1. orthorhombic beryllium silicon nitride (#33), start: r²SCAN: G₀W₀@r2SCAN minimum direct gap from r²SCAN-based G₀W₀ 7.59 eV, offset of the smallest direct gap above the band gap in G0W0 starting from r2SCAN 0.17 eV
2. NiB4 (R-3m), (11-23) surface, no spin: r2SCAN+rVV10 vacuum work function 5.3 eV
3. CaNi$_{2}$As$_{2}$ (#139): r2SCAN volume 16 Å³/atom
4. Cu$_{12}$(NO$_{4}$)(PO$_{4}$)$_{3}$ (#156): r2SCANh mass per unit volume 5.27 g/cm³, energy relative to competing phases 263 meV per atom
5. YCu$_{4}$Zn$_{2}$ (#139): PBEsol magnetic moment per atom 0.0 μ_B/atom
6. K2Pd3P2 (P21/c), (011) surface: r2SCAN (remark: on (011), S next to K and Pd, H to Pd) activation barrier E$_{a}$ for H$_{2}$S(ads) dissociation calculated with the r2SCAN functional 0.11 eV, E$_{ads}$(dissociated H$_{2}$S, adjacent fragments, r2SCAN) -1.42 eV, r2SCAN transition-state energy for H$_{2}$S dissociation -0.536 eV
7. MgZn$_{2}$Te$_{3}$ (#44): r2SCAN+rVV10 volume 30 Å³/atom
8. (011)-oriented Cs$_{2}$AgNbTe$_{4}$ surface (#70): r2SCAN+rVV10 surface energy γ 0.2 J m-2